{"formula": "NaAlAsI (110)", "sg": "Fmmm", "case": "film thickness 11.7 Å", "xc": "HSE06@PBE", "electron affinity [eV]": 3.39}
{"formula": "BaSrZn₂O₂S₂ (010)", "sg": "Amm2", "case": "film thickness 5.8 Å", "xc": "HSEsol", "electron affinity [eV]": 2.31}